With r2SCAN-D4//ωB97X-D3(BJ), we obtain for the gas-phase dissociative electron attachment e⁻ + TeMePh → TeMe + Ph⁻ (remark: not checked against measurements) a thermodynamic threshold energy at 0 K of 1.64 eV.
Calculations on the gas-phase dissociative electron attachment e⁻ + ZnH(OSiMe3) → ZnH + OSiMe3⁻ with CCSD(T)//ωB97X-D3(BJ) (remark: not checked against measurements) yield a thermodynamic threshold energy at 0 K of 1.83 eV.
Calculations on the gas-phase dissociative ionization e⁻ + InMe2(NMe2) → InMe2 + NMe2⁺ (rearranged) + 2 e⁻ with CCSD(T)//ωB97X-D3(BJ) (remark: not checked against measurements) yield a thermodynamic threshold energy at 0 K of 8.54 eV.
With CCSD(T)//ωB97X-D3(BJ), we obtain for the process MoO₂Cl₂(AsH₃)(g) + e⁻ → MoOCl₂(AsH₃)(g) + O⁺(g) + 2e⁻ (remark: not checked against measurements; a large triples correction; a ground state's spin is unsure) a thermodynamic threshold energy at 0 K of 19.20 eV.
Calculations on the gas-phase dissociative ionization e⁻ + YCp2(SH) → YCp(SH)⁺ + Cp + 2 e⁻ with PBE0-D3(BJ)//ωB97X-D3(BJ) (remark: not checked against measurements) yield a thermodynamic threshold energy at 0 K of 9.97 eV.
Calculations on the gas-phase dissociative ionization e⁻ + Ti(CH2Ph)Cl3 → Ti(CH2Ph)Cl2⁺ (rearranged) + Cl + 2 e⁻ with ωB97M-V//ωB97X-D3(BJ) (remark: not checked against measurements) yield a thermodynamic threshold energy at 0 K of 10.56 eV.
Calculations on the gas-phase ion-pair formation e⁻ + Y(NH2)(OEt)2 → Y(OEt)2⁺ + NH2⁻ + e⁻ with CCSD(T)//ωB97X-D3(BJ) (remark: not checked against measurements) yield a thermodynamic threshold energy at 0 K of 8.74 eV.
Calculations on the gas-phase dissociative ionization e⁻ + NbHEt4 → NbHEt3 + C2H5⁺ + 2 e⁻ with PBE0-D3(BJ)//ωB97X-D3(BJ) (remark: not checked against measurements) yield a thermodynamic threshold energy at 0 K of 10.01 eV.
With PBE0-D3(BJ)//ωB97X-D3(BJ), we obtain for the gas-phase ion-pair formation e⁻ + Pd(MeCp)(allyl) → Pd(allyl)⁺ + MeCp⁻ + e⁻ (remark: not checked against measurements) a thermodynamic threshold energy at 0 K of 7.85 eV.
Calculations on the gas-phase dissociative electron attachment e⁻ + V(SMe)4 → V(SMe)3⁻ (rearranged) + SMe with PBE0-D3(BJ)//ωB97X-D3(BJ) (remark: not checked against measurements) yield a thermodynamic threshold energy at 0 K of 0.73 eV.
Calculations on the gas-phase dissociative ionization e⁻ + AsH(OiPr)2 → As(OiPr)2 + H⁺ + 2 e⁻ with r2SCAN-D4//ωB97X-D3(BJ) (remark: not checked against measurements) yield a thermodynamic threshold energy at 0 K of 16.42 eV.
Calculations on the gas-phase dissociative ionization e⁻ + CoCp(OH2) → CoCp⁺ + H2O + 2 e⁻ with CCSD(T)//ωB97X-D3(BJ) (remark: not checked against measurements; some of this molecule's thresholds have a large triples correction) yield a thermodynamic threshold energy at 0 K of 7.76 eV.
With r2SCAN-D4//ωB97X-D3(BJ), we obtain for the gas-phase dissociative ionization e⁻ + Hf(NMe2)2(OH)2 → Hf(NMe2)(OH)2 + NMe2⁺ (rearranged) + 2 e⁻ (remark: not checked against measurements) a thermodynamic threshold energy at 0 K of 9.68 eV.
Calculations on the gas-phase dissociative electron attachment e⁻ + Pt(CO)3(CNMe) → Pt(CO)2(CNMe)⁻ + CO (CNMe: methyl isocyanide) with B2GP-PLYP-D3(BJ)//ωB97X-D3(BJ) (remark: not checked against measurements) yield a thermodynamic threshold energy at 0 K of -0.09 eV.
With ωB97M-V//ωB97X-D3(BJ), we obtain for the gas-phase dissociative ionization e⁻ + Mg(EtCp)F → MgF + EtCp⁺ + 2 e⁻ (remark: not checked against measurements; a ground state's spin is unsure) a thermodynamic threshold energy at 0 K of 11.41 eV.
Calculations on the gas-phase ion-pair formation e⁻ + Ta(NtBu)Br → Ta(NtBu)⁺ + Br⁻ + e⁻ with CCSD(T)//ωB97X-D3(BJ) (remark: not checked against measurements; a ground state's spin is unsure) yield a thermodynamic threshold energy at 0 K of 7.47 eV.